Simulation summary

When KRb3BeP2 [R3m] is calculated with HSE06 (remark: doubtful: it includes the strain energy of another functional's geometry), the energy of mixing ΔE$_{mix}$ (reference states: Rb$_4$BeP$_2$ and K$_4$BeP$_2$, both in space group R$\bar{3}$m) is 5.844 meV atom⁻¹.